Simulation summary

Calculations on RbCO3 (R-3c) with HISS yield a calculated bandgap energy of 0.00 eV.
With PBEsol, we obtain for pyrite-type CdO$_2$ a calculated bandgap energy of 1.25 eV.
Calculations on tetragonal CuAgCdSiTe$_4$ (I$\bar{4}$, tetragonal) with TASK yield a calculated bandgap energy of 1.13 eV.
Calculations on orthorhombic RbHg$_2$InSe$_4$ (I222, orthorhombic) with RS-DDH yield a calculated bandgap energy of 2.60 eV.
Calculations on cubic Cu$_6$MgAl (Fm$\bar{3}$m, cubic) with WC yield a calculated bandgap energy of 0.00 eV.
Calculations on tetragonal Pb$_6$CdSe$_7$ (I4/mmm, tetragonal) ((110) plane strained biaxially by +0.5%) with r2SCAN yield a calculated bandgap energy of 0.83 eV.
Calculations on wurtzite MgTe ((0001) plane strained biaxially by +3%) with B1WC yield a calculated bandgap energy of 2.99 eV. In the lab, unstrained MgTe (β, wurtzite, P63mc) shows a band gap of 3.49 eV (direct).
With HSE06, we obtain for Sr3Hg2Mg2P4 (P-3m1) a calculated bandgap energy of 0.00 eV.
Calculations on hexagonal NaCuS (P$\bar{6}$m2, hexagonal) with r2SCAN0 yield a calculated bandgap energy of 2.30 eV.
Calculations on Cd3Hg3Se2Te4 (Cm) (-1.2% uniaxial strain along [010]) with mBEEF (remark: doubtful: the gap is so narrow that the bands may be crossed or inverted) yield a calculated bandgap energy of 0.08 eV.
With LDA, we obtain for BaTa2O6 (P-31m) (+1.5% biaxial strain in the (11-20) plane) a calculated bandgap energy of 4.23 eV. As measured, unstrained BaTa2O6 (orthorhombic) has a band gap of 4.1 eV.
With HSE06, we obtain for tetragonal CaZnCN (P4/nmm, tetragonal) a calculated bandgap energy of 0.00 eV.
With rVV10, we obtain for orthorhombic NaSbS$_3$ (Cmc2$_1$, orthorhombic) a calculated bandgap energy of 0.00 eV.
Calculations on tetragonal CsCaP (P4/nmm, tetragonal) ((001) plane strained biaxially by -0.5%) with BEEF-vdW yield a calculated bandgap energy of 1.78 eV.
With PBEsol, we obtain for stannite Cu$_2$ZnGeTe$_4$ (uniaxial [110] strain of -4.5%) a calculated bandgap energy of 0.00 eV.
Calculations on rhombohedral V$_2$MoN$_3$ (R32, rhombohedral) with HSE06 yield a calculated bandgap energy of 0.00 eV.